barium orthovanadate (space group R-3m) (+2% biaxial strain in the (0001) plane) was studied in DFT (r2SCAN), where its mh* (harmonic average over directions) equals 2.363 m₀, its strain energy equals 4.374 meV atom⁻¹ and its average of the two in-plane principal stresses (tension taken as positive) equals 2.378 GPa.

Ge1 La2 Mg1 O6 (space group R-3) (-3% biaxial strain in the (0001) plane) was studied in DFT (r2SCAN) (remark: doubtful), where its mh* (harmonic average over directions) equals 1.666 m₀.

Sr3PbTi2O9 (space group P-3m1) was studied in MS-PBEl, where its mh* (harmonic average over directions) equals 1.194 m₀.

Cd6 Hg1 S2 Te8 Zn3 (space group P1) was studied in DFT (PBEsol), where its mh* (harmonic average over directions) equals 0.399 m₀.

Within r2SCAN+rVV10, monoclinic carbon tetrabromide (at 4 GPa) is found to have a mh* (harmonic average over directions) of 3.258 m₀.

Bi1 Cl6 K1 Mg1 (space group P312) (at 3 GPa) was studied in DFT (PBEsol), where its mh* (harmonic average over directions) equals 2.277 m₀.

C4H10N2O4 (space group Pccn) (-1% biaxial strain in the (010) plane) was studied in r2SCAN+D3(BJ)-ATM (remark: doubtful), where its mh* (harmonic average over directions) equals 6.603 m₀.

Within r2SCAN+rVV10+SOC, Cl3 F3 Ge1 Si1 (space group C2/m) (remark: doubtful) is found to have a mh* (harmonic average over directions) of 1.655 m₀.

Hf2 Nb1 O8 Sc1 (space group I-4m2) was studied in BLYP, where its mh* (harmonic average over directions) equals 2.580 m₀.

Bi1 Mn2 Na3 O6 (space group C2) (+1.5% biaxial strain in the (001) plane) was studied in DFT (PBEsol) (remark: doubtful), where its mh* (harmonic average over directions) equals 1.771 m₀.

Cl1 I5 K2 Na4 (space group C2/m) (+1.2% shear strain between [010] and [001]) was studied in WC, where its mh* (harmonic average over directions) equals 0.959 m₀.

Within rev-vdW-DF2, phosphorus trifluoride (space group Ama2) (+1.5% biaxial strain in the (100) plane, other dimensions held) (remark: doubtful) is found to have a mh* (harmonic average over directions) of 6.574 m₀.

Within EV93, Ag3 Bi4 La3 (space group I-43d) is found to have a mh* (harmonic average over directions) of 0.440 m₀.

Within DFT (r2SCAN), Ag2 Mg1 S2 Se1 Si1 Te1 (space group Cc) is found to have a mh* (harmonic average over directions) of 0.722 m₀ and a 50th-percentile optical transition energy of 4.556 eV.

tetragonal CaTiO3 (space group I4/mcm) (-2.25% uniaxial strain along [001], other dimensions held) was studied in DFT (r2SCAN), where its mh* (harmonic average over directions) equals 1.905 m₀, its strain energy equals 7.985 meV atom⁻¹ and its uniaxial stress (+ tensile, − compressive) equals -9.950 GPa.

C4H6Cl10Si4 (space group P-1) (at 8 GPa) was studied in r2SCAN+D3(BJ) (remark: doubtful), where its mh* (harmonic average over directions) equals 1.612 m₀.

Cl5 Cs2 Sc1 (space group P4/mmm) was studied in DFT (PBEsol) (remark: doubtful), where its mh* (harmonic average over directions) equals 1.644 m₀.

C2 N4 O4 Se3 (space group C2/c) was studied in r2SCAN+D3(BJ) (remark: doubtful), where its mh* (harmonic average over directions) equals 3.992 m₀.

O7 Pb2 Sr3 (space group Cmcm) was studied in DFT (r2SCAN), where its mh* (harmonic average over directions) equals 0.743 m₀.

Within WC, beryllium telluride (space group F-43m) (-2.4% uniaxial strain along [110]) is found to have a mh* (harmonic average over directions) of 0.277 m₀.

Within DFT (r2SCAN), Na3 Te4 V1 (space group R3m) is found to have a mh* (harmonic average over directions) of 0.355 m₀, a VRH shear modulus G of 2.64 GPa, an E_Hill of 7.57 GPa, a C11 of 23.06 GPa and a C12 of 16.27 GPa.

Within DFT (r2SCAN), orthorhombic iron disulfide is found to have a mh* (harmonic average over directions) of 0.782 m₀.

Cs1 H1 I2 (space group I4/mcm) (-0.5% uniaxial strain along [100]) was studied in DFT (PBEsol), where its mh* (harmonic average over directions) equals 0.819 m₀, its strain energy equals 0.032 meV atom⁻¹ and its uniaxial stress (+ tensile, − compressive) equals -0.050 GPa.

Within DFT (r2SCAN), CsHgN3O6 (space group R3) (-4.5% biaxial strain in the (0001) plane, other dimensions held) (remark: doubtful) is found to have a mh* (harmonic average over directions) of 1.281 m₀.

Se2 Sr2 Te1 (space group I4/mmm) (at 1 GPa) was studied in DFT (r2SCAN), where its mh* (harmonic average over directions) equals 0.565 m₀.

C4H10N12O8 (space group C2/c) (at 6 GPa) was studied in rVV10, where its mh* (harmonic average over directions) equals 1.966 m₀.

GaSeS (space group Pmna) was studied in DFT (r2SCAN), where its mh* (harmonic average over directions) equals 0.649 m₀.

C8H26Al2N4 (space group P-1) (at 4.5 GPa) was studied in r2SCAN+D3(BJ), where its mh* (harmonic average over directions) equals 3.153 m₀.

Au2 Ge1 Mg1 S4 (space group Pmn2_1) was studied in DFT (PBEsol) (remark: doubtful), where its mh* (harmonic average over directions) equals 0.699 m₀.

Within DFT (r2SCAN), Ag1 F6 Ru1 (space group P-31c) (at 10 GPa) (remark: doubtful) is found to have a mh* (harmonic average over directions) of 1.530 m₀.

Al4 Ga1 Sb5 (space group I-4) was studied in PBEsol+D3, where its mh* (harmonic average over directions) equals 0.155 m₀.

Within DFT (PBEsol), Mg2 Pb2 S7 Zn3 (space group Cm) is found to have a mh* (harmonic average over directions) of 1.378 m₀.